First-principles data

[r2SCAN+rVV10] FSG (SiOF) with 7 at.% F (modeled as Si36F8O68), reaction Si-F + H2O → Si-OH + HF of one molecule with one Si-F bond, at one 1.58 Å bond picked as typical, with the attacked Si bonded to F at 1.58, O at 1.60, O at 1.61 and O at 1.61 Å, and the leaving F to 1 Si, with the molecule beside it, before it reacts (remark: the glass is a bond-switching model): distance from the attacked Si to the leaving F = 1.59 Å, distance from the attacked Si to the molecule's O = 2.61 Å, distance from the molecule's O to the transferred H = 0.96 Å, distance from the leaving F to the transferred H = 2.28 Å
[r2SCAN] wurtzite AlN [P63mc], C on N's site next to a vacancy of N, charge 0, atom: Al with 1 C at 1.86 Å and 2 N at 1.87 Å, 1.9 Å from the defect: Bader charge of Al (ground state) = 2.17 e, change in the Bader charge of Al (from the perfect crystal) = -0.23 e